{"formula": "InAl3N2P2", "sg": "Cmm2, no. 35", "case": "in the InAl3N2As2 lattice", "xc": "r2SCAN", "remark": "doubtful: it relaxed to a cell whose proportions differ from the given one's by over 8%", "DOS within ~0.2 eV of EF [states/eV per atom]": 0.098}
{"formula": "Ti4NbW3Cu4", "sg": "P-1, no. 2", "case": "under 10 GPa pressure", "xc": "PET-OMat-S (machine-learned potential)", "cell volume per atom [Å³/atom]": 14.2}